dissociation step *CH2CHCHCO → *CH2CHCH + *CO on the (211) facet of Ir; rev-vdW-DF2 (remark: the saddle is mainly another motion than the bond's breaking); transition-state C–C bond length for the bond being broken: 1.53 Å; imaginary frequency of the transition state (magnitude, rigid slab): 32 1/cm; net QTAIM charge on the adsorbate in the transition state: -0.28 e; ZPE correction to Ea,fwd: -0.01 eV
CO2(ads) on CoSi2(111) (Si-term., 3.6 CO/nm² preadsorbed), lateral cell area: 1.12 nm²; rev-vdW-DF2 (remark: this method missed its lab check on clean surfaces); surface binding energy of the adsorbate, Eb (negative if bound): -0.85 eV; E_ads − E_ads(clean surface), positive if weaker: -0.18 eV
amorphous SiO2 with 4.1 OH per 100 Å² of surface, tetrakis(dimethylamido)hafnium adsorbed on a full inhibitor layer of benzotriazole (bound by benzotriazole + OH* → C6H4N3* + H2O; 2.1 per nm²), slab cell with a surface area of 1.45 nm²; transition-state theory on ωB97M-V//r2SCAN+rVV10 (remark: not checked against measurements; one patch of a glass that a learned potential made; the slab has a lower form; with estimated vibrations); Arrhenius Ea for molecular desorption at 250 °C: 0.89 eV; base-10 logarithm of the rate constant for desorption of the intact molecule in s⁻¹ at 150 °C: 8.4; base-10 logarithm of the rate constant for desorption of the intact molecule in s⁻¹ at 250 °C: 10.5; base-10 logarithm of the rate constant for desorption of the intact molecule in s⁻¹ at 350 °C: 11.9
a-InGaZnO (In:Ga:Zn = 1:1:2), Zn atom (neighbours O at 1.98, 1.98, 2.00 and 2.27 Å; nearest metal Ga at 2.83 Å; 2.04 Å from the defect) at an O vacancy (charge +1; the missing O was bonded to 1 In and 2 Zn; nearest metals Zn at 2.0 Å, Zn at 2.3 Å, In at 2.3 Å, Ga at 3.3 Å and Ga at 3.5 Å); LAK on r2SCAN geometries (remark: not checked against measurements; a learned potential made the glass; it may ionize in a larger cell; the isotropic part lacks core polarization; this form is never the stable one in HSE06); ⁶⁷Zn Fermi contact coupling constant: 57.6 MHz; smallest-magnitude principal value of the ⁶⁷Zn hyperfine tensor: 55.6 MHz; principal value of A(⁶⁷Zn) with the second-largest magnitude: 56.6 MHz; largest-magnitude principal component of the zinc-67 hyperfine interaction: 60.7 MHz
P42/nmc-phase ZrO2 whose cation sites are 3.12% Ca and whose O sites are 1.56% vacant, the vacancies compensating the dopant, lattice-matched to the polar phase's (111) plane under +1% biaxial strain, own minimum-energy orientation, cation disorder from a single Zr31CaO63 SQS; r2SCAN+rVV10 (remark: this method missed its lab check); ΔE vs. polar Pca21 film: 15.4 meV per formula unit
Ru(C2H5)(ads) on Ru(0001); r2SCAN+rVV10//rev-vdW-DF2 (remark: the same calculation in rev-vdW-DF2 missed its lab check); formation energy referenced to solid Ru and gas-phase CH4 and H2: 2.02 eV
bare Mo(110), tricarbonyl(trimethylenemethane)ruthenium adsorbed on a full inhibitor layer of ethanol (bound by EtOH → C2H5O* + ½ H2; 5.9 per nm²), 1.54 nm² cell; r2SCAN+rVV10 (remark: it binds more strongly between the inhibitors); d(C_mol···H_inh), shortest: 2.76 Å; height of the precursor's Ru relative to the undisturbed layer's topmost non-H atom: 3.3 Å; total Bader charge of the adsorbed molecule: -0.02 e
hydroxyl-terminated wurtzite ZnO(0001) with bridging OH at a surface density of 5.6 nm⁻², surface Zn atom (bonded to 4 O; 1.2 Å below the adsorbate-free surface's top heavy atom; one of 3 alike) beside the adsorbed product of the step O-H* + GaEt3 → O-GaEt2* + C2H6, θ = 0.92 nm⁻²; r2SCAN ΔSCF on r2SCAN+rVV10 geometries (remark: its lab check passed, but had no case like this; the slab has an unscreened polarization field; the slab's own field lowers the top's lines by roughly 0.2 eV against the substrate's; the product may have lower forms); Zn 2p3/2 BE shift from the substrate signal: 0.57 eV; Zn 2p3/2 XPS shift due to initial-state effects, measured from the substrate's own peak: 0.36 eV
indium–rhenium neutral-atom pair in isolation, in the lowest electronic state located; scalar-relativistic r2SCAN; energy of the HOMO with the atoms 0.4 Å apart: -4.40 eV; energy of the HOMO with the atoms 0.45 Å apart: -4.86 eV; energy of the HOMO with the atoms 0.5 Å apart: -5.30 eV; energy of the HOMO with the atoms 0.6 Å apart: -5.94 eV; energy of the HOMO with the atoms 0.7 Å apart: -5.50 eV; energy of the HOMO with the atoms 0.8 Å apart: -5.16 eV
the reaction CH3C(CH)CH3* → CH3C(CH)CH2* + H* on Si-terminated hexagonal MoSi2(10-11); r2SCAN+rVV10//rev-vdW-DF2 (remark: the same calculation in rev-vdW-DF2 missed its lab check; the barrier may be too low, as DFT didn't follow the whole path); energy barrier for the surface reaction from the adsorbed initial state: 1.19 eV
gas-phase dissociative ionization e⁻ + Mo(O)MeCl → MoOCl⁺ + CH3 + 2 e⁻; B2GP-PLYP-D3(BJ)//ωB97X-D3(BJ) (remark: not checked against measurements); thermochemical reaction threshold ΔE(0 K): 11.01 eV
anatase TiO2, bismuth-for-titanium substitution (BiTi), energetically preferred configuration in each charge state; DD-r2SCAN (remark: not checked against measurements); charge-state transition level (+1/-1) referenced to the VBM: 2.89 eV; pressure dependence of the (+1/-1) level above EV, d(ET − EV)/dP: 26 meV/GPa; pressure coefficient of the depth of the (+1/-1) charge transition level below the conduction band edge: -28 meV/GPa
gallium-doped wurtzite Al0.75Sc0.25N (16.7% of cation sites), (0001) film, -2% biaxial strain, one Al28Sc12Ga8N48 SQS, lowest-barrier unconstrained switching path found, 48 f.u.; r2SCAN+rVV10 (remark: not checked against measurements); ΔEsw (switching barrier): 89.6 meV per formula unit
gas-phase reaction Rh(allyl)(chd) → Rh(allyl) + chd, chd: 1,3-cyclohexadiene; a collision-limit estimate on ωB97M(2)//PBE0-D3(BJ) (remark: not checked against measurements); maximum possible log10 k∞ at 200 °C, k∞ in s⁻¹: -9.7; maximum possible log10 k∞ at 300 °C, k∞ in s⁻¹: -4.6; maximum possible log10 k∞ at 400 °C, k∞ in s⁻¹: -1.0
silicon (111), monolayer hydrogen-terminated (one H per top Si atom), after 7.8 H per nm² are replaced by fluorine, removal of one surface atom as SiF4(g), A = 1.15 nm² per surface cell; RPBE//r2SCAN+rVV10 (remark: not checked against measurements; an upper bound); energy cost of removal at the easiest site found, with any ligands abstracted from the surface: 3.88 eV
cubic InP (F-43m), phosphorus monovacancy (V_P), q = +1, without phonon-carrier scattering; PBEsol (partly with r2SCAN force constants) + T-matrix and Boltzmann transport (remark: the same calculation in r2SCAN missed its lab check on dopants that give free carriers; the defect's scattering is probably a little low; a lower structure may have been missed; this charge state may not be the stable one; rough, as an atom is too loosely held to be harmonic); number density of defects degrading the 300 K lattice thermal conductivity by 10%: 7e+17 cm^-3; number density of defects degrading the 300 K lattice thermal conductivity by 50%: 1.2e+19 cm^-3